At the PBEsol level, Y3Tl3S3TeSe2 (space group #8) (remark: doubtful) shows a mean electron effective mass of 1.28 electron masses.
At the HSE06 level, NbTi2 (space group #227) shows a calculated band gap of 0.0 eV. When NbTi2 (phase not stated) is measured, the band gap is 0 eV (a metal, no gap).
According to LDA, Hf3TeSe8 (space group #166) has a hole mass (harmonic mean over directions) of 0.597 m_e.
At the optB88-vdW level, ordered HgTe0.5Se0.5 (space group #115) shows a volume of 32 Å³ per atom.